compound & method & remark & n-type barrier height [eV] & p-type barrier height [eV] \\
\hline
Mg (0001)/1L-InSe & r2SCAN+rVV10 with HSE06 band edges & the sheet didn't stay whole; this method failed a lab check: a barrier's change between two contacts, against spectra & 0.351 & 2.061 \\
ScRu on BeTe(001) & r2SCAN with HSE06 band edges & this method failed its lab check & 1.76 & 0.65 \\
Ba$_{3}$GeO (010) covered by Nb (100) & r2SCAN+rVV10 with HSE06 band edges & this method failed a lab check: a barrier's change between two metals on one substrate & 0.46 & 0.12 \\
LaYO$_{3}$ (001) covered by CoSi (110) & r2SCAN+rVV10 with HSE06 band edges & this method failed a lab check: a barrier's change between two metals on one substrate & 2.62 & 3.73 \\
RhGe/GaN (000-1) & r2SCAN with HSE06 band edges & this method failed its lab check & 1.13 & 2.02 \\
1T-TaS$_{2}$/1L-h-BN & r2SCAN+rVV10 with HSE06 band edges & - & 4.132 & 1.489 \\
monoclinic Ga$_{2}$O$_{3}$ (100) covered by Sn (100) & r2SCAN+rVV10 with HSE06 band edges & this method failed a lab check: a barrier's change between two metals on one substrate & 0.15 & 4.02 \\
Ta$_{2}$Ni/InGaP$_{2}$ (001) & r2SCAN with HSE06 band edges & this method failed its lab check & 0.71 & 1.02 \\